According to HSE06, Li6ZnON2 (R-3m) has a net spin moment of 0.00 μ_B/atom.
According to r2SCAN, CdCu2Y2Te5 (R3m) has a net spin moment of 0.00 μ_B/atom.
At the HSE06 level, Ru2CuSr3O9 (C2/c) shows a net spin moment of 0.07 μ_B/atom.
According to r2SCAN+U, CrSr2F6 (I4/mmm) has a net spin moment of 0.00 μ_B/atom.
At the r2SCAN level, CaVOS2 (P-1) shows a net spin moment of 0.00 μ_B/atom.
According to r2SCAN+rVV10, K3As7 (R3m) has a net spin moment of 0.00 μ_B/atom.
According to r2SCAN+rVV10, MgIn2S4 (P3m1) has a net spin moment of 0.00 μ_B/atom.
At the r2SCAN level, CsAlC2O6 (R-3c) shows a net spin moment of 0.00 μ_B/atom.